spin-polarised G₀W₀@HSE06 predicts that Ba3Cr2O8 [C2] has an energy of the lowest unoccupied d state relative to the CBM (G0W0 on HSE06) of 0.00 eV.
r2SCAN gives the (10-14) surface of VFe3Si2 [P-3m1] a work function φ of 4.7 eV.